hexagonal NaNbTe2 [P6_3/mmc, hexagonal] by r2SCAN+rVV10 => magnetization M 0.00 Bohr magnetons per atom
trigonal Sc3BeB3S [P3m1, trigonal] by r2SCAN meta-GGA => magnetization M 0.00 Bohr magnetons per atom
orthorhombic AgMgF5 [Imma, orthorhombic] by r2SCAN meta-GGA => magnetization M 0.00 Bohr magnetons per atom
monoclinic Sr3CaHf4O12 [Pm, monoclinic] by HSE06 hybrid DFT => magnetization M 0.00 Bohr magnetons per atom
ZnIn2Se3 [P3m1] by r2SCAN meta-GGA => magnetization M 0.00 Bohr magnetons per atom
monoclinic La2BeO4 [P2_1/c, monoclinic] by r2SCAN meta-GGA => magnetization M 0.00 Bohr magnetons per atom
Al35Si2Sb35 [P31m] by r2SCAN+rVV10 => magnetization M 0.00 Bohr magnetons per atom
rhombohedral Pt3AuIn7Sn [R3m, rhombohedral] by r2SCAN+rVV10 => magnetization M 0.00 Bohr magnetons per atom
orthorhombic GaOCl [Pbca, orthorhombic] by HSE06 hybrid DFT => magnetization M 0.00 Bohr magnetons per atom
tetragonal Sn3As4 [I-42m, tetragonal] by r2SCAN+rVV10 => magnetization M 0.00 Bohr magnetons per atom
hexagonal LaTe [P-6m2, hexagonal] by DFT (PBEsol) => magnetization M 0.26 Bohr magnetons per atom
B2 NiGa [Pm-3m, cubic] by r2SCAN meta-GGA => magnetization M 0.00 Bohr magnetons per atom
hexagonal Sr2PtCuSb2 [P-6m2, hexagonal] by r2SCAN+rVV10 => magnetization M 0.00 Bohr magnetons per atom
orthorhombic Cu2GeO3 [Ama2, orthorhombic] by HSE06 hybrid DFT => magnetization M 0.00 Bohr magnetons per atom
monoclinic KSiH3 [P2_1/m, monoclinic] by r2SCAN meta-GGA => magnetization M 0.00 Bohr magnetons per atom
orthorhombic Rb2Zn3Te4 [Ibam, orthorhombic] by r2SCAN meta-GGA => magnetization M 0.00 Bohr magnetons per atom
orthorhombic TlAg3In2S6 [C222, orthorhombic] by r2SCAN+rVV10 => magnetization M 0.00 Bohr magnetons per atom
InGe3Te [P3m1] by r2SCAN+rVV10 => magnetization M 0.00 Bohr magnetons per atom
PbBi2Te2Se2 [Pnma] by HSE06+D3 => magnetization M 0.00 Bohr magnetons per atom
hexagonal Li2GeS3 [P6_1, hexagonal] by r2SCAN meta-GGA => magnetization M 0.00 Bohr magnetons per atom
tetragonal CaO2 [I4_1/acd, tetragonal] by r2SCAN+rVV10 => magnetization M 0.00 Bohr magnetons per atom
orthorhombic SrLa2Se2S2 [Pnma, orthorhombic] by HSE06 hybrid DFT => magnetization M 0.00 Bohr magnetons per atom
hexagonal W2Si3As3S4 [P-6, hexagonal] by r2SCAN+D4 => magnetization M 0.00 Bohr magnetons per atom
tetragonal Fe5CoNi4 [P4/m, tetragonal] by r2SCAN meta-GGA => magnetization M 1.90 Bohr magnetons per atom